Computed values

TaCoCuAl in P4mm, (110) surface, 6.0 Å film | MACE-MPA-0 (machine-learned potential) | γ_surf: 1.81 J/m²